formula; space group; method; result
NbO2(ClO2); P21; r2SCAN; high-frequency dielectric constant ε∞ 4.61
Cu2Pb2Te3; Pnma; r2SCAN; high-frequency dielectric constant ε∞ 17.73
Al2Be2S5; C2; PBEsol; "high-frequency dielectric constant ε∞ 5.37; lowest optical phonon frequency at Γ 149 cm-1; ω_max(Γ) with LO–TO splitting 622 cm-1; average frequency of the IR-active modes 347 cm-1"
KZn4P3; R-3m; r2SCAN; "high-frequency dielectric constant ε∞ 9.11; lowest optical phonon frequency at Γ 50 cm-1; ω_max(Γ) with LO–TO splitting 350 cm-1; average frequency of the IR-active modes 82 cm-1"
MoO3·H2O; P21/c; r2SCAN; high-frequency dielectric constant ε∞ 4.43
TlLiTe2; I-42d; r2SCAN; high-frequency dielectric constant ε∞ 8.71
As3PS6; P1; r2SCAN; high-frequency dielectric constant ε∞ 6.28
BeK2B2O5; C2; r2SCAN; "high-frequency dielectric constant ε∞ 2.33; lowest optical phonon frequency 66 cm-1; ω_max(Γ) with LO–TO splitting 1472 cm-1; Pekar factor 1/ε∞ − 1/ε_0 0.254"
BeLiRbF4; F-43m; r2SCAN; "high-frequency dielectric constant ε∞ 1.74; lowest optical phonon frequency at Γ -76 cm-1; ω_max(Γ) with LO–TO splitting 897 cm-1"
CsPbI3; P63/mmc; r2SCAN; high-frequency dielectric constant ε∞ 4.21
LuLiO2; I41/amd; r2SCAN; "high-frequency dielectric constant ε∞ 3.65; lowest optical phonon frequency 121 cm-1; ω_max(Γ) with LO–TO splitting 690 cm-1; frequency ω for in-phase motion of lithium and its periodic copies 290 cm-1"
NbCs2SCl5; I4mm; r2SCAN; high-frequency dielectric constant ε∞ 3.30
Li2SnF6; P-31m; r2SCAN; high-frequency dielectric constant ε∞ 2.18
CuAgLu2Te4; P-4; r2SCAN; high-frequency dielectric constant ε∞ 10.34
Hg3Ta2F12; C2/m; HSE06; "high-frequency dielectric constant ε∞ 2.22; lowest optical phonon frequency at Γ 16 cm-1; ω_max(Γ) with LO–TO splitting 703 cm-1"
Mo2Li2O7; C2/m; r2SCAN; "high-frequency dielectric constant ε∞ 3.56; lowest optical phonon frequency at Γ -33 cm-1; ω_max(Γ) with LO–TO splitting 1005 cm-1"